Calculated properties

When I_Se (site 1 of 2) in LaIr₄Se₈ (R3̄m, rhombohedral) (substituted fraction x = 1/16) is calculated with DFT-r2SCAN, the substitution energy E_sub is -0.3 eV. When Pb_Ge in GeS₂ (P4₂/nmc, tetragonal) (substituted fraction x = 1/18) is calculated with B3LYP, the calculated largest gap near E_F is 2.264 eV and the calculated E_LUMO − E_HOMO is 2.264 eV. In experiments on undoped GeS2 (amorphous), the optical gap is 3.2 eV (298 K, approximate). We ran DFT-PBEsol on Li₃TaO₄ (I4̄3m, cubic) and found that its electron effective mass m* is 1.27 m_0. When NbIr (Pmma, orthorhombic) is calculated with DFT-r2SCAN, the electronic DOS in a window of about ±0.4 eV centered on the Fermi energy is 0.819 states/eV per atom.